DFT results

intermetallic Mn3Co5Pd2 [No. 156] | DFT (r2SCAN) | D(E) averaged from about 0.2 eV below to about 0.2 eV above E_F 0.723 states/eV per atom | spin polarization ratio near the Fermi energy -59.69 % | maximum atom-resolved spin moment 3.797 Bohr magnetons
intermetallic Ni2AgRu4 [No. 44], on the lattice of Ni2AgCu4 | DFT (PBEsol) | D(E) averaged from about 0.2 eV below to about 0.2 eV above E_F 0.885 states/eV per atom